DFT results

AM05 gives Hg2ZnSeTe2 in P3m1 a power reflection coefficient at 589 nm of 37.40 %, a real part of the complex refractive index at 589 nm of 3.375, a 589 nm extinction coefficient of 1.557, a real part of the complex refractive index at 193 nm of 1.542 and a 193 nm extinction coefficient of 2.070.
DFT (LDA) gives Mn5FeCo4 in P4/mmm, No. 123 a density of states within about 0.2 eV of the Fermi energy of 1.026 states/eV per atom, a spin polarization near EF of 78.11 % and a maximum local spin moment of 2.723 μ_B.
PBEsol+DMFT predicts that Ir8Cu in I4/mmm has a calculated bandgap of 0.00 eV.
DFT-PBEsol predicts that NbRuCoIr in F-43m, No. 216 has a ΔHf of 0.10 eV per atom.
HISS gives neptunium(III) fluoride in P6_3/m, No. 176 a net magnetic moment μ of 1.00 μB/atom.
DFT-r2SCAN gives TiMnV4Mo2 in Pmmn (-2.4% biaxial strain in the (001) plane) a cell volume per atom of 13.6 Å3/atom.
DFT-HSE06 gives La2Pt8NiPd in P63/mmc a density of states within about 0.4 eV of the Fermi energy of 0.554 states/eV per atom.
SevenNet-l3i5 (machine-learned potential) gives Pb4CdSeTe4 in I4/mmm a cell volume per atom of 33.6 Å3/atom.
BEEF-vdW gives Cr4Al2SiC in P-6m2 (at 6 GPa) a calculated bandgap of 0.00 eV.
DFT-HSE06 gives HgBe4S2Te3 in R3m, No. 160 a calculated lowest direct bandgap of 0.560 eV.
DFT-PBEsol predicts that RhNi6Ag in P4/mmm (on the lattice of RhNi6Cu) has a net magnetic moment μ of 0.51 μB/atom.
DFT-PBEsol gives Zr2Co2Cu in C2/c, No. 15 (remark: without LO-TO splitting) an ω_max(Γ) of 283 cm⁻¹.
DFT-r2SCAN predicts that RbNbCl6 in C2/m (remark: doubtful) has a directional harmonic mean hole mass ⟨1/mh*⟩⁻¹ of 1.736 m_0.
DFT-r2SCAN predicts that Sn2BiSbTe5 in P1, No. 1 (ordered P1 structure with 33% unlike-atom pairs) has a calculated bandgap of 0.00 eV.
AM05 predicts that SrSO in Imm2, No. 44 (keeping the CaSO lattice) has a calculated bandgap of 1.23 eV.
PET-OMat-S (machine-learned potential) gives V4CrMo in Cmmm, No. 65 an incompressibility of 194 GPa.